DFT results

According to DFT-PBEsol, wurtzite AlN alloyed with Ca and Zr at 16.7% and 16.7% of the cation sites, respectively ((0001) film, +1% biaxial strain, Al₃₂Ca₈Zr₈N₄₈ SQS cell, homogeneous polarization switching via the h-BN-like structure) (remark: not checked against measurements) has an energy barrier for polarization reversal of 209.9 meV per formula unit, an energy of the switched state relative to the initial state, with the dopant sites unchanged of -16.0 meV per formula unit and a ½ΔP on switching, c-axis component of 103.8 μC/cm².
At the RPBE//rev-vdW-DF2 level, the Al(CH₃)₃* → Al(CH₃)₂* + CH₃* step on a mixed Al/Ni-terminated NiAl(110) slab carrying 3.2 co-adsorbed PF₃ per nm² (in-plane cell area 0.94 nm²) (remark: this method puts whole depositions too far uphill; it may split as it lands) shows a reaction energy for separately adsorbed reactants and products of -0.71 eV.
At the r2SCAN on r2SCAN+rVV10 geometries level, a surface O atom (bonded to 5 La; 3.4 Å below the adsorbate-free surface's top heavy atom) beside the adsorbed product of the step O-H* + O-AlMe2* → (O)2AlMe* + CH4 (earlier: AlMe3 monomer binds at O-H and loses Me as CH4) on (0001)-oriented hexagonal La₂O₃ with a hydroxylated surface carrying 10.0 OH sites per nm² (adsorbate coverage of 0.83 per nm²) (remark: one of several forms of this termination; the surface is metastable, as it has a lower form; the product may have lower forms; a little less sure, as it converged slowly) shows a Bader charge of O with the core hole (hole charge included) of -0.85 e.
According to LAK + Landauer transport, Ta at the Σ17 (530)[001] symmetric tilt grain boundary in bcc Mo (substituting for Mo, 1.15 solute atoms per nm²) (remark: the same calculation in r2SCAN missed its lab check on pure metals' clean boundaries; may not be converged) has a RA_doped − RA_clean of 0.022 fΩ m², a Sharvin-corrected specific resistance of 0.959 fΩ m², an average probability of electron reflection of 52.5 % and an areal Landauer conductance of 0.5478 ×10¹⁵ S/m².
According to rev-vdW-DF2//r2SCAN+rVV10, acetylacetone (enol) adsorbed on α-cristobalite SiO2(101) with 4.9 Cl per nm² (adsorbed without dissociation, 0.61/nm²) (remark: not checked against measurements) has an electronic adsorption energy ΔE_ads, exothermic negative of -0.39 eV.
At the DFT-r2SCAN level, silicon carbide in F4̄3m, #216 (constant hydrostatic P = 4 GPa, tension ∥ [100], other σij relaxed, σ and ε referenced to the state under P alone) shows a relative change in volume ΔV/V0 under 30% tensile strain of 24.5 %, a relative change in volume ΔV/V0 under 32.5% tensile strain of 27.6 %, a relative change in volume ΔV/V0 under 35% tensile strain of 29.7 %, a relative change in volume ΔV/V0 under 37.5% tensile strain of 31.8 % and a relative change in volume ΔV/V0 under 40% tensile strain of 32.9 %.
At the DFT-r2SCAN level, an O atom (neighbours Ga at 1.81 Å (which has 4 O), Ga at 1.86 Å (3 O), Zn at 1.98 Å (4 O); 3.56 Å from the defect) at an O vacancy holding one H (charge 0; as H on metal; the missing O was bonded to 1 Ga and 3 Zn; nearest metals Zn at 1.6 Å, Ga at 1.9 Å, Zn at 2.3 Å, Zn at 2.3 Å and Ga at 3.2 Å) in amorphous Ga-Zn oxide (Ga:Zn = 1:5) (remark: not checked against measurements; a learned potential made the glass; it may ionize in a larger cell; this form is never the stable one in HSE06) shows a one-third of the trace of the ¹⁷O hyperfine tensor of -65.7 MHz, a principal ¹⁷O hyperfine coupling constant of smallest magnitude of -55.9 MHz, an intermediate-magnitude principal value of the ¹⁷O hyperfine tensor of -56.4 MHz and a principal ¹⁷O HFCC (largest in magnitude) of -84.9 MHz.
According to r2SCAN ΔSCF, an In atom (neighbours O at 2.04, 2.16, 2.39 and 2.51 Å; H at 1.73 Å; nearest metal In at 3.19 Å; 1.73 Å from the defect) at an O vacancy holding one H (charge -1; as H on metal; the missing O was bonded to 2 In and 1 Ga; nearest metals In at 2.0 Å, Ga at 2.2 Å, In at 2.3 Å, In at 3.4 Å and Ga at 3.6 Å) in amorphous oxide with a metal composition of In:Ga:Zn = 3:1:1 (remark: not checked against measurements; a learned potential made the glass; metals trap two of the electrons, and in HSE06 such forms are almost never as stable as charge +1; without the cell's charged background, about 0.2 eV higher per unit of positive charge) has an In 3d chemical shift in binding energy, referenced to the average of all In sites in the defect-free film of 0.26 eV.
According to r2SCAN on HSE06 geometries, Nb_Zr-Sc_Zr in baddeleyite (zirconium dioxide) (charge +1, spin 1/2, about C1 symmetry, nucleus: O with 2 Zr at 2.05 Å and 1 Sc at 2.14 Å, 2.7 Å from the atom with the most spin) (remark: a lower, rearranged state exists; in a test radical the isotropic part was over 25% off the all-electron value) has a ¹⁷O Fermi contact term of -11.5 MHz and an A_dip(¹⁷O) (A∥ = A_iso + 2A_dip) of -11.8 MHz.
According to PBE0-D3(BJ)//ωB97X-D3(BJ), the product complex of the gas-phase ligand exchange ZrCl4 + Ga(CH3)3 → Zr(CH3)Cl3 + Ga(CH3)2Cl (singlet) (remark: not checked against measurements) has an enthalpy change from the free reactants at 298 K of -47.8 kJ mol⁻¹.
At the r2SCAN molecular dynamics level, a primary knock-on nitrogen atom in boron nitride (hexagonal BN structure, atom with 3 B neighbours, 192 atoms at 0 K, lattice from r2SCAN+rVV10, recoil direction [0.16 -1 0.84 0.47] (60° from a bond), passing 1.0 Å from the N atom 4.2 Å along the path, one run with a 24.8 eV recoil) shows a potential energy relative to the perfect crystal at 27.23 fs of 19.38 eV, a potential energy relative to the perfect crystal at 39.53 fs of 16.83 eV, a potential energy relative to the perfect crystal at 60.14 fs of 18.92 eV, a potential energy relative to the perfect crystal at 86.36 fs of 17.72 eV and a potential energy relative to the perfect crystal at 132.57 fs of 16.51 eV.
According to ωB97M-V/SMD//B3LYP-D4, the aqueous oxidation of the Ge-Ge bond of Ge(GeH3)3-GeH3 (a cluster model of germanium) by H2O2 with F⁻ (3 further explicit waters, etchant at 1 mol/L, its parts already together, one-step oxidation) (remark: this method missed its lab check; ωB97M-V's barriers for Ge and SiGe are far above those from measured etch rates) has a maximum Gibbs energy rise from the reactants or any minimum to a later transition state at 25 °C of 160.8 kJ mol⁻¹ and a log₁₀(k_TST/s⁻¹) per bond (25 °C, [preassociated etchant] = 1 M) of -15.4.
At the HSE06 ΔSCF on r2SCAN+rVV10 geometries level, a surface N atom (bonded to 3 Si; 2.1 Å below the adsorbate-free surface's top heavy atom) beside reacted AlMe3 (split into CH3Al (on N) and 2 × CH3 (on Si)) on bare (101̄0) β-Si₃N₄ (adsorbate coverage of 0.76 per nm²) (remark: its lab check passed, but had no case like this; other products may be lower) shows an EB(N 1s) (adsorbate-free surface E_vac = 0, calibrated to one experimental line) of 402.80 eV and a ΔBE(N 1s) vs. the substrate peak of -0.79 eV.
According to r2SCAN+rVV10, an F atom (bonded to 2 Hf of the surface) of the adsorbed product of the step WF6 → WF5* + F* on bare monoclinic-phase HfO₂ (1̄11) substrate (adsorbate coverage of 0.76 per nm²) (remark: the product may have lower forms) has a shortest F–Hf bond length to the surface of 2.07 Å, a length of the longest bond from fluorine to surface hafnium of 2.50 Å and a Δz above the uppermost heavy atom of the adsorbate-free surface of 0.2 Å.
At the PBEsol ΔSCF on r2SCAN+rVV10 geometries level, a surface Ru atom (bonded to O and 9 Ru, and to C of the adsorbate; 1.1 Å below the adsorbate-free surface's top heavy atom; one of 2 alike) beside intact adsorbed CF on Ru(0001), with a quarter layer of O in hcp hollows (2×2) (coverage 0.99 per nm²) (remark: its lab check passed, but had no case like this; at best metastable, as a reacted form is lower) shows a binding energy of the Ru 3d5/2 photoemission line (zero at the Fermi level, calibrated using one measured line) of 280.09 eV and a ΔBE(Ru 3d5/2) vs. the substrate peak of 0.10 eV.
According to r2SCAN+rVV10, the band of the antisymmetric Mo-Cl stretch of Cl bonded to Mo (mixed with the motion of the slab's own bonds; 2 modes per cell) at the reacting site after the step Si-H* + MoOCl4 → Si-MoOCl3* + HCl on H–Si(100)(2×1) with one Si–H bond per dimer atom (in-plane cell area of 1.2 nm²) (remark: the product may have lower forms; less sure, as it couples to atoms that were held) has an intensity-weighted centroid of the harmonic frequencies of 378 cm⁻¹ and an ω_harm (D in place of H) of 377 cm⁻¹.
At the DFT-r2SCAN level, Zn2SnO4 (P4122) with Zr on 6.25% of the Zn sites (1.5×10²¹ cm⁻³) (periodic array of neutral dopants, site beside 6 O, at the undoped r2SCAN lattice, site symmetry 2) (remark: the same calculation in HSE06 missed its lab check; another form is close in energy, and other methods may prefer it) shows a spin-orbit correction to the optical effective mass m*_opt in a rigid-band model of the pristine host at equal electron density of 0.0 %.
According to HSE06 ΔSCF on r2SCAN geometries, an amorphous oxide with a metal composition of In:Ga:Zn = 5:1:6 (in the absence of defects) (remark: such values missed their lab check; a learned potential made the glass) has a change in the mean O 1s − In 3d binding-energy difference relative to crystalline In₂O₃, highest of 7 quenched samples of 0.00 eV, a 1σ spread of the change in the mean binding energy difference (O 1s − In 3d) across 7 quenched samples of 0.04 eV, a change in the mean O 1s − Zn 2p binding-energy difference relative to crystalline ZnO, mean over 7 quenched samples of -0.43 eV, a sample-minus-crystalline ZnO shift in the mean O 1s − Zn 2p binding-energy difference, min over 7 quenched samples of -0.55 eV, a change in the mean O 1s − Zn 2p binding-energy difference relative to crystalline ZnO, highest of 7 quenched samples of -0.31 eV and a 1σ spread of the change in the mean binding energy difference (O 1s − Zn 2p) across 7 quenched samples of 0.08 eV.
At the HSE06 ΔSCF level, a Si atom (bonded to 1 H at 1.66 Å, 3 Si at 2.32 to 2.33 Å and 1 Ge at 2.57 Å; bonded to the added H; 8.0 Å into the Si0.75Ge0.25 from the other interface) at interstitial H (charge -1; 8.9 Å into the Si0.75Ge0.25 from the interface) in a stack of SiO₂/Si₀.₇₅Ge₀.₂₅(001) strained to Si (remark: atoms' shifts narrowly missed their lab check; one small model of the interface; the alloy is an ordered stand-in; the frozen core made Si's shifts 12% too large in test molecules) shows a Si 2p binding energy shift with respect to the same atom without the defect of -0.44 eV.
At the optB86b-vdW on r2SCAN geometries level, Co diffusion by exchange with a vacancy in molybdenum disilicide in I4/mmm, #139 (replacing molybdenum, with a molybdenum-site vacancy as its partner) (remark: not checked against measurements; may not be converged with the cell's size) shows a solute–vacancy binding energy (positive = attractive) of 0.17 eV.
According to RPBE//rev-vdW-DF2, the reaction Al(C2H5)(EtCp)* → Al(EtCp)* + C2H5* on Al/Ru-terminated RuAl(110) (remark: this method puts whole depositions too far uphill; an adsorbate's ring lies on the surface, and has nearly left its metal) has a reaction energy for separately adsorbed reactants and products of -0.27 eV.
According to LAK on r2SCAN+rVV10 geometries, Te-doped 2H-MoSe₂ (P63/mmc) with 1% of Se sites substituted (3.2×10²⁰ cm⁻³) (ordered uncharged dopants in a bulk layered crystal, r2SCAN+rVV10-optimized lattice of the undoped material, spin-orbit effects ignored) (remark: not checked against measurements) has a VBM shift upon doping, with host-core alignment of 0.001 eV, a Bloch character retained by the valence band edge of 100 %, a proportion of the VBM wavefunction residing on Te of 0.3 %, an energy shift of the bottom of the conduction band on doping, with the cores of the host atoms lined up of -0.006 eV, a conduction-band-edge spectral weight after doping of 99 % and a Te character of the CBM of 0.4 %.
According to r2SCAN+rVV10, a surface O atom (bonded to H and 2 Ti; 1.1 Å below the adsorbate-free surface's top heavy atom) beside the adsorbed product of the step O-TiCl3* + H2O → O-TiCl2(OH)* + HCl (earlier: TiCl4 binds at O-H and loses Cl as HCl) on hydroxylated anatase TiO₂(001) at a terminal OH coverage of 4.7 nm⁻² (adsorbate coverage of 0.78 per nm²) (remark: the real surface's full reconstruction is left out; the product may have lower forms) has a r(O-H) of 0.97 Å, a shortest O-Ti bond distance of 1.93 Å and a largest bond length d(O–Ti) of 2.19 Å.
At the RPBE on rescaled r2SCAN geometries level, a substrate-free layer, 1.08 nm thick, parallel to the (0001) plane of osmium in P6₃/mmc, #194 (5 atomic layers thick, top surface covered by an ordered chlorine overlayer at 7.7 atoms nm⁻², T = 300 K, current ∥ [112̄0]) (remark: not checked against measurements; the adsorbed atoms are so close that they probably repel and overlap) shows a width-normalized ballistic conductance of 15.2 G₀/nm, a ballistic conductance per unit area of 1.08 ×10¹⁵ S/m², a bulk-normalized ballistic conductance per area of 0.926, a σ/σ_bulk in the constant relaxation time approximation with τ = τ_bulk of 0.640 and a ballistic conductance normalised by that of the bare film for the same transport direction of 0.695.
According to r2SCAN+rVV10//rev-vdW-DF2, the reaction SiCH3* → CH3* + Si* on Si-terminated IrSi(011) (axes b < a < c) precovered with 12.7 Si per nm² (in-plane cell area 1.57 nm²) (remark: the same calculation in rev-vdW-DF2 missed its lab check on clean surfaces' barriers; the surface itself rearranges) has a forward activation barrier from the adsorbed reactant of 1.90 eV and a transition-state energy relative to the separately adsorbed products of 2.12 eV.
According to ωB97M-V/SMD//B3LYP-D4, the aqueous cleavage of the Al-As bond of AlCl2(H2O)-AsH2 (a cluster model of AlAs) by HBr (3 further explicit waters, etchant at 1 mol/L, its parts already together, direct path with no adduct) (remark: this method missed its lab check; includes the metal's uptake of water; the metal may hold too few waters) has a ΔG of the reactant complex vs. separated reactants (25 °C) of 7.9 kJ mol⁻¹, a Gibbs free energy of the first transition state (H transfer) relative to the separated reactants at 25 °C of 27.5 kJ mol⁻¹, a ΔG(intermediate) vs. separated reactants (bond intact, no new ligand on the metal except H2O, 25 °C) of -80.6 kJ mol⁻¹, a free-energy barrier height of TS2 vs. free reactants (Al–Br made, Al–As broken), 25 °C of -46.2 kJ mol⁻¹ and a ΔG of the product complex vs. separated reactants (25 °C) of -82.1 kJ mol⁻¹.
At the RPBE//rev-vdW-DF2 level, the step Ir(C8H12)* → Ir* + C8H12* on Ir(100) (cod: 1,5-cyclooctadiene) (remark: this method puts whole depositions too far uphill) shows a reaction energy for separately adsorbed reactants and products of 1.15 eV.
At the DFT-r2SCAN level, interstitial Mg (Mgᵢ) diffusion in tantalum mononitride in P6̄2m, #189 (remark: not checked against measurements; may not be converged with the cell's size) shows a formation energy of the highest transition state for Mg migration, referenced to bulk Mg of 10.67 eV.
At the r2SCAN+rVV10//rev-vdW-DF2 level, dmap adsorbed on Al/Cu-terminated η2-CuAl(001) (axes b < c < a) (dmap: 1-dimethylamino-2-propoxide) (remark: the same calculation in rev-vdW-DF2 missed its lab check) shows a formation energy w.r.t. CH₄(g) + H₂O(g) + NH₃(g) + H₂(g) of 2.63 eV.
At the r2SCAN on HSE06 geometries level, B_Al-Nᵢ in aluminum nitride (charge 0, spin 1/2, about Cs symmetry, nucleus: Al with 5 N at 1.92 to 2.07 Å, 2.07 Å from the atom with the most spin) shows a quadrupole coupling constant CQ(²⁷Al) of 2.11 MHz and an integrated spin magnetization in the atom's Voronoi volume of -0.004 electrons.
According to r2SCAN+rVV10, an I atom (bonded to Si; accepting an H bond from O) of intact adsorbed SiH2I2 on hydroxyl-terminated wurtzite ZnO(0001) with bridging OH at a surface density of 5.6 nm⁻² (adsorbate coverage of 0.92 per nm²) (remark: the slab has an unscreened polarization field; at best metastable, as a reacted form is lower; a bond of the surface opens) has a r(I-Si) of 2.80 Å, a d(H···A) of the H-bond accepted from O of 2.50 Å and a Δz above the uppermost heavy atom of the adsorbate-free surface of 3.3 Å.
According to RPBE, Nᵢ-V_Al in AuAl in P2₁/m, #11 (vacancy at the Al 2e site (NN Au at 2.61 Å), cell angle β = 92°) (remark: not checked against measurements; a lower pair with a displaced host atom isn't counted; a host atom left its site as it relaxed; may depend on the cell's size; only metastable, as the same atoms are lower as a pair) has an E_f − E_f,min for N sites, Au-rich limit bounded by zero native defect formation energy of 0.93 eV, an E_f − E_f,min for N sites, Al-rich limit bounded by zero native defect formation energy of 2.65 eV and an E_f − E_f,min for N sites at mid-range chemical potentials of 1.79 eV.